Computed values

[MACE-MPA-0 (machine-learned potential)] ordered In0.25Al0.75Sb (space group Pmm2), neutral Li interstitial defect (Li_i), 32-atom cell, from the pure elements: energy of formation = -0.21 eV
[GLLB-SC] SiO2 (space group I41/amd): computed energy gap = 9.61 eV [observed: SiO2 (amorphous): band gap = 8.8 eV (photoconductivity threshold taken as the gap)]